DFT results

When PtGe [Imm2] is calculated with SCAN+rVV10, the calculated bandgap is 0.00 eV. Measurements on PtGe (phase not stated) find a band gap of 0 eV (a metal, no gap).
When Co7Al [Fm-3m] is calculated with PBEsol+DMFT, the calculated bandgap is 0.00 eV.